DFT results

Ta2SiGe3 (Amm2)
functional: SCAN+rVV10
remark: doubtful: it includes the strain energy of another functional's geometry
mixing energy relative to TaGe2 and TaSi2 in the I4/mmm structure: 10.83 meV atom⁻¹